compound; method; remark; ΔG_ads (harmonic approximation, 200 °C, 10 Pa) [eV]; ΔG_ads (harmonic approximation, 300 °C, 10 Pa) [eV]; ΔG_ads (harmonic approximation, 400 °C, 10 Pa) [eV]
BHBr₂/Mo(111) adsorption system; r²SCAN+rVV10//rev-vdW-DF2; the same calculation in rev-vdW-DF2 missed its lab check on binding energies; -1.95; -1.70; -1.44